First-principles data

180° domain wall parallel to (10$\bar{1}$0) in Al$_{0.796}$B$_{0.204}$N (wurtzite, P6_3mc), inversion boundary IDB* with zigzag structure, one sample of random alloy disorder on 216 sites | LDA on r2SCAN+rVV10 geometries (remark: not checked against measurements) | domain-wall energy 255 mJ/m²
180° domain wall on the (010) plane of Pca2_1 ZrO$_2$, model with retained tetragonal pattern and half-cell polar-layer offset, -1% biaxial strain perpendicular to the polarization axis | r²SCAN (remark: not checked against measurements) | domain-wall energy 280.1 mJ/m² | E$_b$ for whole-wall migration by one step, oxygen staying within its cation tetrahedron 43.7 mJ/m² | polarization jump across the domain wall, O kept within its cation tetrahedron 110.6 μC cm⁻²
180° domain wall on the (100) plane of Pca2_1 Hf$_{0.5}$Zr$_{0.5}$O$_2$, with the tetragonal pattern kept and the polar layers in register, cations ordered in planes that alternate along a | HSE06 on r2SCAN+rVV10 geometries (remark: not checked against measurements) | domain-wall energy 192.6 mJ/m² | E$_b$ for whole-wall migration by one step, oxygen staying within its cation tetrahedron 115.9 mJ/m²
180° domain wall parallel to (21$\bar{3}$0) in ZnO (wurtzite, P6_3mc), IDB* with kinks 2.5 u.c. apart, migration step = shift of the existing kinks, -3% biaxial strain ⊥ c | PBEsol (remark: not checked against measurements) | domain-wall energy 220 mJ/m² | domain-wall migration barrier per unit area 128.0 mJ/m² | polarisation change across the domain wall 197.4 μC cm⁻²